DFT results

compound, case, theory, remark, result
"amorphous multicomponent oxide with In, Ga and Zn cations in a mole ratio of 5:1:3", "O vacancy (charge +1; the missing O was bonded to 1 Ga and 2 Zn; nearest metals Ga at 1.8 Å, Zn at 2.0 Å, Zn at 2.2 Å, In at 2.9 Å and Ga at 3.4 Å)", HSE06 on r²SCAN geometries, not checked against measurements; a learned potential made the glass; this form is never the stable one in HSE06, "standard deviation of the whole ESR pattern from In, Ga and H hyperfine splittings 37.1 mT; standard deviation of the whole ESR pattern from In, Ga and H hyperfine splittings (without the nucleus that adds most) 7.9 mT; participation ratio of the spin (as a share of a cell of about 170 atoms) 0.056"
"amorphous multicomponent oxide with In, Ga and Zn cations in a mole ratio of 2:3:1", "interstitial H (charge 0; as H on metal; nearest metals Zn at 1.9 Å, Zn at 1.9 Å, In at 2.8 Å, In at 3.0 Å and Ga at 3.2 Å)", LAK on r²SCAN geometries, not checked against measurements; a learned potential made the glass; this form is never the stable one in HSE06, "standard deviation of the whole ESR pattern from In, Ga and H hyperfine splittings 14.8 mT; standard deviation of the whole ESR pattern from In, Ga and H hyperfine splittings (without the nucleus that adds most) 7.0 mT; participation ratio of the spin (as a share of a cell of about 170 atoms) 0.058"
amorphous InGaZnO4 of low density (4.75 g/cm³), "O vacancy holding one H (charge 0; as H on metal; the missing O was bonded to 2 In and 1 Ga; nearest metals Ga at 1.8 Å, In at 2.0 Å, In at 3.0 Å, Zn at 3.1 Å and In at 3.8 Å)", r2SCAN, not checked against measurements; a learned potential made the glass; this form is never the stable one in HSE06, "standard deviation of the whole ESR pattern from In, Ga and H hyperfine splittings 663.5 mT; standard deviation of the whole ESR pattern from In, Ga and H hyperfine splittings (without the nucleus that adds most) 2.7 mT; participation ratio of the spin (as a share of a cell of about 170 atoms) 0.020"
"amorphous multicomponent oxide with In, Ga and Zn cations in a mole ratio of 1:1:2", "O vacancy (charge +1; the missing O was bonded to 1 In, 1 Ga and 2 Zn; nearest metals Ga at 1.7 Å, Zn at 2.2 Å, In at 2.4 Å, Zn at 2.9 Å and Ga at 3.2 Å)", r2SCAN, not checked against measurements; a learned potential made the glass; this form is never the stable one in HSE06, "standard deviation of the whole ESR pattern from In, Ga and H hyperfine splittings 63.4 mT; standard deviation of the whole ESR pattern from In, Ga and H hyperfine splittings (without the nucleus that adds most) 10.2 mT; participation ratio of the spin (as a share of a cell of about 160 atoms) 0.045"
"amorphous multicomponent oxide with In, Ga and Zn cations in a mole ratio of 1:4:1", "O vacancy (charge +1; the missing O was bonded to 1 In and 2 Ga; nearest metals In at 1.6 Å, Ga at 2.6 Å, Ga at 3.1 Å, Zn at 3.3 Å and Ga at 3.4 Å)", HSE06 on r²SCAN geometries, not checked against measurements; a learned potential made the glass; this form is never the stable one in HSE06, "standard deviation of the whole ESR pattern from In, Ga and H hyperfine splittings 731.8 mT; standard deviation of the whole ESR pattern from In, Ga and H hyperfine splittings (without the nucleus that adds most) 13.3 mT; participation ratio of the spin (as a share of a cell of about 170 atoms) 0.019"
"amorphous multicomponent oxide with In, Ga and Zn cations in a mole ratio of 5:1:6", "O vacancy holding one H (charge 0; as H on metal; the missing O was bonded to 1 In and 3 Zn; nearest metals Zn at 1.9 Å, Zn at 2.0 Å, In at 2.2 Å, Zn at 2.2 Å and Zn at 3.1 Å)", LAK on r²SCAN geometries, not checked against measurements; a learned potential made the glass; it may ionize in a larger cell; this form is never the stable one in HSE06, "standard deviation of the whole ESR pattern from In, Ga and H hyperfine splittings 36.4 mT; standard deviation of the whole ESR pattern from In, Ga and H hyperfine splittings (without the nucleus that adds most) 26.6 mT; participation ratio of the spin (as a share of a cell of about 160 atoms) 0.096"
amorphous Ga-Zn mixed oxide with a molar Ga-to-Zn ratio of 1:1, "O vacancy (charge +1; the missing O was bonded to 1 Ga and 3 Zn; nearest metals Ga at 1.9 Å, Zn at 2.5 Å, Zn at 2.6 Å, Zn at 2.7 Å and Ga at 3.6 Å)", HSE06 on r²SCAN geometries, not checked against measurements; a learned potential made the glass; this form is never the stable one in HSE06, "standard deviation of the whole ESR pattern from In, Ga and H hyperfine splittings 132.0 mT; standard deviation of the whole ESR pattern from In, Ga and H hyperfine splittings (without the nucleus that adds most) 2.9 mT; participation ratio of the spin (as a share of a cell of about 160 atoms) 0.022"
"amorphous multicomponent oxide with In, Ga and Zn cations in a mole ratio of 1:3:6", "O vacancy (charge +1; the missing O was bonded to 1 In, 1 Ga and 2 Zn; nearest metals Ga at 1.8 Å, In at 2.0 Å, Zn at 2.1 Å, Zn at 2.1 Å and Zn at 3.5 Å)", r2SCAN, not checked against measurements; a learned potential made the glass; this form is never the stable one in HSE06, "standard deviation of the whole ESR pattern from In, Ga and H hyperfine splittings 78.7 mT; standard deviation of the whole ESR pattern from In, Ga and H hyperfine splittings (without the nucleus that adds most) 29.3 mT; participation ratio of the spin (as a share of a cell of about 150 atoms) 0.047"
amorphous Ga-Zn mixed oxide with a molar Ga-to-Zn ratio of 2:1, "O vacancy holding one H (charge 0; as H on metal; the missing O was bonded to 2 Ga and 1 Zn; nearest metals Zn at 1.6 Å, Ga at 1.9 Å, Ga at 2.2 Å, Zn at 3.3 Å and Zn at 3.6 Å)", HSE06 on r²SCAN geometries, not checked against measurements; a learned potential made the glass; this form is never the stable one in HSE06, "standard deviation of the whole ESR pattern from In, Ga and H hyperfine splittings 57.4 mT; standard deviation of the whole ESR pattern from In, Ga and H hyperfine splittings (without the nucleus that adds most) 14.5 mT; participation ratio of the spin (as a share of a cell of about 170 atoms) 0.042"
amorphous In-Zn mixed oxide with a molar In-to-Zn ratio of 1:5, "interstitial H (charge 0; as H on metal; nearest metals Zn at 1.7 Å, Zn at 1.8 Å, Zn at 2.9 Å, Zn at 3.2 Å and Zn at 3.2 Å)", HSE06 on r²SCAN geometries, not checked against measurements; a learned potential made the glass; this form is never the stable one in HSE06, "standard deviation of the whole ESR pattern from In, Ga and H hyperfine splittings 14.2 mT; standard deviation of the whole ESR pattern from In, Ga and H hyperfine splittings (without the nucleus that adds most) 6.1 mT; participation ratio of the spin (as a share of a cell of about 150 atoms) 0.048"
amorphous In-Ga mixed oxide with a molar In-to-Ga ratio of 1:5, "O vacancy (charge +1; the missing O was bonded to 2 In and 2 Ga; nearest metals Ga at 2.1 Å, In at 2.2 Å, In at 2.2 Å, Ga at 2.6 Å and Ga at 3.1 Å)", LAK on r²SCAN geometries, not checked against measurements; a learned potential made the glass; this form is never the stable one in HSE06, "standard deviation of the whole ESR pattern from In, Ga and H hyperfine splittings 227.9 mT; standard deviation of the whole ESR pattern from In, Ga and H hyperfine splittings (without the nucleus that adds most) 126.0 mT; participation ratio of the spin (as a share of a cell of about 180 atoms) 0.065"
amorphous In-Ga-Zn oxide (In:Ga:Zn = 1:2:1), "O vacancy (charge +1; the missing O was bonded to 2 Ga and 1 Zn; nearest metals Ga at 1.7 Å, Zn at 2.0 Å, Ga at 2.6 Å, Zn at 3.4 Å and Ga at 3.5 Å)", HSE06 on r²SCAN geometries, not checked against measurements; a learned potential made the glass; this form is never the stable one in HSE06, "standard deviation of the whole ESR pattern from In, Ga and H hyperfine splittings 138.2 mT; standard deviation of the whole ESR pattern from In, Ga and H hyperfine splittings (without the nucleus that adds most) 6.6 mT; participation ratio of the spin (as a share of a cell of about 170 atoms) 0.020"